Calculations on a neutral O interstitial in CrPt3 [I4/mmm] (32-atom cell, Cr-rich) with PBEsol yield a formation energy of 1.34 eV.
With r²SCAN+D3(BJ)-ATM, we obtain for a neutral ruthenium-site vacancy (VRu) (site 2 of 2) in Pt3Ru4 [I4/mmm] (Ru-rich limit, 35-atom supercell) (remark: doubtful: it includes the strain energy of another functional's geometry) a formation energy of 2.37 eV.
Calculations on a neutral zinc-site vacancy (VZn) (8-fold site) in AlCa2Ga4Zn3 [P-4m2] (30-atom supercell, elemental reference states) with SevenNet-0 (machine-learned potential) yield a formation energy of 0.62 eV.
With LDA, we obtain for neutral indium on the zirconium site (InZr) in GeInZr4 [P4/mcc] (24-atom supercell, elemental reference states) (remark: doubtful: it includes the strain energy of another functional's geometry) a formation energy of 0.78 eV.
With PET-OMAD-S (machine-learned potential), we obtain for a neutral barium-site vacancy (VBa) in Au4Ba3 [R-3] (Au-rich limit, 28-atom supercell) a formation energy of 0.38 eV.
With optB88-vdW, we obtain for a neutral C interstitial in Hf4C3O [Cmmm] (32-atom cell, from the pure elements) (remark: doubtful: it includes the strain energy of another functional's geometry) a formation energy of 3.69 eV.
Calculations on a neutral copper-site vacancy (VCu) in Cu2IrNiSc4 [R-3m] (32-atom supercell, elemental reference states) with r2SCAN yield a formation energy of 0.77 eV.
Calculations on a neutral hydrogen interstitial defect (H_i) in CaMgSr14 [P4/mmm] (32-atom supercell, elemental reference states) with HSE06 (remark: doubtful: it includes the strain energy of another functional's geometry) yield a formation energy of -0.76 eV.